At the linear response in r2SCAN level, YScS₂ (R3̄m) shows an electron-phonon coupling strength of 0.78.
According to linear response in r2SCAN, Zr₅NbC₆ (C2/m) has an electron-phonon coupling strength of 0.37.
At the linear response in r2SCAN level, BaYZn₂Ge₂ (P3̄m1) (spin-orbit: if heavy) shows an electron-phonon coupling strength of 0.616.
At the linear response in r2SCAN level, Sc₃CO₂ (Immm) shows an electron-phonon coupling strength of 0.289.